Calculated properties

crystal & case & method & remark & thermochemical onset at 0 K [eV] \\
\hline
gas-phase dissociative electron attachment e⁻ + Zr(tBu)(OMe)3 → Zr(tBu)(OMe)2⁻ + OCH3 & - & ωB97M-V//ωB97X-D3(BJ) & not checked against measurements & 4.80 \\
gas-phase dissociative ionization e⁻ + Ru(CO)(tBu-dad) → Ru(tBu-dad)⁺ + CO + 2 e⁻ & tBu-dad: 1,4-di-tert-butyl-1,4-diazabutadiene & PBE0-D3(BJ)//ωB97X-D3(BJ) & not checked against measurements; a ground state's spin is unsure & 7.68 \\
CO⁺ + FeBr2(CO) + 2e⁻ fragmentation channel of gas-phase FeBr2(CO)2 under electron impact & - & CCSD(T)//ωB97X-D3(BJ) & not checked against measurements & 14.60 \\
gas-phase ion-pair formation e⁻ + HfCl2(NMe2) → HfCl2⁻ + NMe2⁺ (rearranged) + e⁻ & - & CCSD(T)//ωB97X-D3(BJ) & not checked against measurements & 8.49 \\
gas-phase dissociative ionization e⁻ + WCl5(NEt2) → WCl4(NEt2)⁺ + Cl + 2 e⁻ & - & r2SCAN-D4//ωB97X-D3(BJ) & not checked against measurements & 9.82 \\
the gas-phase dissociative electron attachment e⁻ + PtCpMe3 → PtCpMe2 + CH3⁻ & - & PBE0-D3(BJ)//ωB97X-D3(BJ) & not checked against measurements & 2.24 \\
gas-phase ion-pair formation e⁻ + Sc(SMe)3 → Sc(SMe)2⁺ + SMe⁻ + e⁻ & - & r2SCAN-D4//ωB97X-D3(BJ) & not checked against measurements & 7.97 \\
gas-phase ion-pair formation e⁻ + InMe(NMe2)2 → InMe(NMe2)⁻ + NMe2⁺ (rearranged) + e⁻ & - & B2GP-PLYP-D3(BJ)//ωB97X-D3(BJ) & not checked against measurements & 6.64 \\
dissociative attachment process e + TiCl3(NCO) → Cl⁻ + TiCl2(NCO) in the gas phase & - & CCSD(T)//ωB97X-D3(BJ) & not checked against measurements; some of this molecule's thresholds have a large triples correction & 0.49 \\
OAc⁻ formation from La(OAc)3 by gas-phase DEA with loss of neutral La(OAc)2 & - & PBE0-D3(BJ)//ωB97X-D3(BJ) & not checked against measurements & 2.70 \\
gas-phase ion-pair formation e⁻ + Mo(CO)5(py) → Mo(CO)5⁻ + pyridine⁺ + e⁻ & py: pyridine & PBE0-D3(BJ)//ωB97X-D3(BJ) & not checked against measurements & 8.35 \\
the gas-phase dissociative ionization e⁻ + Mo(CO)5(NMe3) → Mo(CO)5⁺ + NMe3 + 2 e⁻ & - & B2GP-PLYP-D3(BJ)//ωB97X-D3(BJ) & not checked against measurements & 9.93 \\